First-principles data

RbNaZnS2 (C2/c), +3.6% shear strain between [010] and [100]
functional: r2SCAN+D3(BJ)
energy relative to the unstrained cell: 1.520 meV/atom
shear stress: 0.546 GPa